First-principles data

the learned potential PET-MAD, at its own relaxed structure and not DFT's gives AlSrSbTe4 [P1] a volume in a learned potential, at its own relaxed structure of 39.47 Å³ per atom, a formation energy in a learned potential, at its own relaxed structures of -0.753 eV per atom and an energy above rivals in a learned potential, at its own relaxed structures of 117 meV per atom.

an optimally tuned hybrid with spin-orbit coupling predicts that Tl2GeS3 [P-1] has a calculated band gap of 2.4 eV. In experiments on Tl2GeS3 (P-1), the band gap is 2.3 eV.

r²SCAN predicts that Co3LiO4 [Pmn2_1] has a magnetic moment of 0.0 μB per atom.

r²SCAN gives Cr7Se9Br3 [Cm] a formation energy of -0.9 eV per atom.